Simulation summary

Crystal; Space group; Theory; Result
tetragonal CuAlBr₄ (copper(I) tetrabromoaluminate); P4̄2c; r2SCAN+rVV10; "rms thermal displacement of Cu atoms parallel to c at 298 K 0.183 Å; rms vibrational amplitude of copper in a direction perpendicular to c at 298 K 0.181 Å; rms thermal displacement of Al atoms parallel to c at 298 K 0.134 Å; rms vibrational amplitude of aluminum in a direction perpendicular to c at 298 K 0.142 Å; rms thermal displacement of Br atoms parallel to c at 298 K 0.165 Å; rms vibrational amplitude of bromine in a direction perpendicular to c at 298 K 0.159 Å"
orthorhombic Cd₂SeO₃F₂; Pnma; r2SCAN meta-GGA; "RMS atomic displacement (O, a axis, 298 K) 0.143 Å; rms vibrational amplitude of O in the b direction at 298 K 0.096 Å; rms thermal displacement of O atoms parallel to c at 298 K 0.133 Å; RMS atomic displacement (F, a axis, 298 K) 0.100 Å; rms vibrational amplitude of F in the b direction at 298 K 0.162 Å; rms thermal displacement of F atoms parallel to c at 298 K 0.123 Å"